DFT results

Within ωB97M-V//ωB97X-D3(BJ), gaseous GeCl2(OtBu) (name: (tert-butoxo)dichlorogermanium) is found to have a Cl 3p character of the excess-electron orbital in the relaxed anion of 38 %, a Ge 4s character of the excess-electron orbital in the relaxed anion of 28 %, a Ge 4p character of the excess-electron orbital in the relaxed anion of 24 %, an O 2p character of the excess-electron orbital in the relaxed anion of 4 % and an RMS orbital radius of the additional electron in the relaxed negative ion of 2.1 Å.